r2SCAN-D4//ωB97X-D3(BJ) predicts that the gas-phase ion-pair formation e⁻ + Ta(NEt)F3 → TaF3⁻ + NEt⁺ (rearranged) + e⁻ (remark: not checked against measurements) has a thermochemical threshold energy at 0 K of 11.95 eV.

r2SCAN-D4//ωB97X-D3(BJ) gives the gas-phase dissociative ionization e⁻ + CFClBrI → CFClI⁺ + Br + 2 e⁻ a thermochemical threshold energy at 0 K of 10.26 eV.

B2GP-PLYP-D3(BJ)//ωB97X-D3(BJ) predicts that dissociative electron capture by gaseous NiH2 to give NiH + H⁻ (remark: not checked against measurements; a ground state's spin is unsure; spin-contaminated) has a thermochemical threshold energy at 0 K of 1.69 eV.

PBE0-D3(BJ)//ωB97X-D3(BJ) gives the gas-phase ion-pair formation e⁻ + Si2F6 → SiF3SiF2⁺ + F⁻ + e⁻ (parent molecule: hexafluorodisilane) (remark: not checked against measurements) a thermochemical threshold energy at 0 K of 11.70 eV.

B2GP-PLYP-D3(BJ)//ωB97X-D3(BJ) gives the gas-phase dissociative ionization e⁻ + BCl3(SMe2) → BCl2(SMe2) + Cl⁺ + 2 e⁻ (remark: not checked against measurements) a thermochemical threshold energy at 0 K of 17.59 eV.

B2GP-PLYP-D3(BJ)//ωB97X-D3(BJ) predicts that the gas-phase ion-pair formation e⁻ + GaEt2Cl → GaEtCl⁻ + C2H5⁺ + e⁻ (remark: not checked against measurements) has a thermochemical threshold energy at 0 K of 9.19 eV.

r2SCAN-D4//ωB97X-D3(BJ) gives the gas-phase ion-pair formation e⁻ + SiMe3(nBu) → SiMe2(nBu)⁺ + CH3⁻ + e⁻ (remark: not checked against measurements) a thermochemical threshold energy at 0 K of 9.57 eV.

r2SCAN-D4//ωB97X-D3(BJ) predicts that the gas-phase dissociative ionization e⁻ + ZnHPh → ZnH⁺ + Ph + 2 e⁻ (remark: not checked against measurements) has a thermochemical threshold energy at 0 K of 11.37 eV.

PBE0-D3(BJ)//ωB97X-D3(BJ) predicts that dissociative electron capture by gaseous NHF2 to give NF2 + H⁻ (remark: not checked against measurements) has a thermochemical threshold energy at 0 K of 2.33 eV.

PBE0-D3(BJ)//ωB97X-D3(BJ) predicts that dissociative electron attachment to gas-phase AlH3 yielding AlH2⁻ + H (remark: not checked against measurements) has a thermochemical threshold energy at 0 K of 2.38 eV.

ωB97M-V//ωB97X-D3(BJ) gives the gas-phase dissociative electron attachment e⁻ + Bi(NH2)2 → Bi(NH2)⁻ + NH2 (remark: not checked against measurements) a thermochemical threshold energy at 0 K of 0.97 eV.

PBE0-D3(BJ)//ωB97X-D3(BJ) predicts that the gas-phase ion-pair formation e⁻ + ZrMeCl2 → ZrCl2⁺ + CH3⁻ + e⁻ (remark: not checked against measurements) has a thermochemical threshold energy at 0 K of 10.38 eV.

B2GP-PLYP-D3(BJ)//ωB97X-D3(BJ) predicts that the gas-phase ion-pair formation e⁻ + GaEtCl → GaCl⁻ + C2H5⁺ + e⁻ (remark: not checked against measurements) has a thermochemical threshold energy at 0 K of 8.60 eV.

PBE0-D3(BJ)//ωB97X-D3(BJ) predicts that the gas-phase reaction e + NHBr2 → NHBr + Br⁺ + 2e (remark: not checked against measurements) has a thermochemical threshold energy at 0 K of 13.34 eV.

r2SCAN-D4//ωB97X-D3(BJ) gives the gas-phase ion-pair formation e⁻ + Ir(iPr-amd)(CO)2 → Ir(CO)2⁻ + iPr-amd⁺ (rearranged) + e⁻ (iPr-amd: N,N'-diisopropylacetamidinato) (remark: not checked against measurements) a thermochemical threshold energy at 0 K of 7.96 eV.

r2SCAN-D4//ωB97X-D3(BJ) predicts that the gas-phase dissociative electron attachment e⁻ + Si(SiMe3)F3 → SiF3 + SiMe3⁻ (remark: not checked against measurements) has a thermochemical threshold energy at 0 K of 2.79 eV.

B2GP-PLYP-D3(BJ)//ωB97X-D3(BJ) predicts that dissociative electron capture by gaseous CHClBr to give CClBr + H⁻ (remark: not checked against measurements) has a thermochemical threshold energy at 0 K of 3.21 eV.

r2SCAN-D4//ωB97X-D3(BJ) predicts that the gas-phase DEA channel W(CO)2(NO) + e⁻ → W(CO)(NO)⁻ + CO (remark: not checked against measurements) has a thermochemical threshold energy at 0 K of 0.52 eV.

ωB97M-V//ωB97X-D3(BJ) predicts that the gas-phase EI fragmentation In(NH2) + e⁻ → [NH2]⁺ + In + 2e⁻ (remark: not checked against measurements) has a thermochemical threshold energy at 0 K of 14.15 eV.

r2SCAN-D4//ωB97X-D3(BJ) predicts that the gas-phase ion-pair formation e⁻ + CoOI2 → CoI2⁺ + O⁻ + e⁻ (remark: not checked against measurements; a ground state's spin is unsure; an electronic state is unsure) has a thermochemical threshold energy at 0 K of 9.86 eV.

PBE0-D3(BJ)//ωB97X-D3(BJ) predicts that the gas-phase dissociative ionization e⁻ + CoCl2(NHMe2) → CoCl(NHMe2) + Cl⁺ + 2 e⁻ (remark: not checked against measurements) has a thermochemical threshold energy at 0 K of 16.81 eV.

B2GP-PLYP-D3(BJ)//ωB97X-D3(BJ) gives the gas-phase dissociative ionization e⁻ + CoCl2(PMe3) → CoCl2 + PMe3⁺ + 2 e⁻ (remark: not checked against measurements) a thermochemical threshold energy at 0 K of 9.05 eV.

CCSD(T)//ωB97X-D3(BJ) gives the gas-phase dissociative electron attachment e⁻ + PhNO2 → Ph⁻ + NO2 (parent molecule: nitrobenzene) (remark: not checked against measurements) a thermochemical threshold energy at 0 K of 2.03 eV.

ωB97M-V//ωB97X-D3(BJ) predicts that the gas-phase reaction e + TiFCl2 → TiFCl + Cl⁺ + 2e (remark: not checked against measurements) has a thermochemical threshold energy at 0 K of 17.60 eV.

ωB97M-V//ωB97X-D3(BJ) predicts that the gas-phase dissociative ionization e⁻ + Rh(N2) → Rh + N2⁺ + 2 e⁻ (remark: not checked against measurements; unsure, as CCSD(T) disagrees; a ground state's spin is unsure; an atom's spin-orbit lowering may be too small) has a thermochemical threshold energy at 0 K of 16.92 eV.

ωB97M-V//ωB97X-D3(BJ) gives the gas-phase dissociative electron attachment e⁻ + SiH(OEt)2 → Si(OEt)2 + H⁻ (remark: not checked against measurements) a thermochemical threshold energy at 0 K of 0.79 eV.

PBE0-D3(BJ)//ωB97X-D3(BJ) predicts that e + RhHF2 → H + RhF2+ + 2e (dissociative ionization, gas phase) (remark: not checked against measurements) has a thermochemical threshold energy at 0 K of 12.71 eV.

CCSD(T)//ωB97X-D3(BJ) gives the gas-phase dissociative electron attachment e⁻ + AsH2(vinyl) → AsH(vinyl) + H⁻ (remark: not checked against measurements) a thermochemical threshold energy at 0 K of 2.24 eV.

PBE0-D3(BJ)//ωB97X-D3(BJ) gives the gas-phase electron-impact dissociative ionization Ru(CO)2(PF3) + e⁻ → CO⁺ + Ru(CO)(PF3) + 2e⁻ (remark: not checked against measurements; a ground state's spin is unsure) a thermochemical threshold energy at 0 K of 15.80 eV.

r2SCAN-D4//ωB97X-D3(BJ) predicts that the gas-phase dissociative electron attachment e⁻ + SnHI3 → SnI3 + H⁻ (remark: not checked against measurements) has a thermochemical threshold energy at 0 K of 1.82 eV.

r2SCAN-D4//ωB97X-D3(BJ) gives e + AlOF2 → F + AlOF+ + 2e (dissociative ionization, gas phase) (remark: not checked against measurements) a thermochemical threshold energy at 0 K of 15.25 eV.

PBE0-D3(BJ)//ωB97X-D3(BJ) predicts that the gas-phase reaction e + TiCl3(OSiH3) → TiCl2(OSiH3) + Cl⁺ + 2e (remark: not checked against measurements) has a thermochemical threshold energy at 0 K of 16.90 eV.